Computed values

According to HSE06, Li_Ge in GeSi₃ [P4̄m2, #115] (atomically ordered alloy) has a nearest-neighbor Li-Si distance (charge state +1) of 2.48 Å, a displacement of Li from the lattice site in charge state +1 of 0.32 Å, a nearest-neighbor Li-Si distance (charge state 0) of 2.43 Å, a displacement of Li from the lattice site in charge state 0 of 0.21 Å, a nearest-neighbor Li-Si distance (charge state -1) of 2.32 Å and a displacement of Li from the lattice site in charge state -1 of 0.53 Å.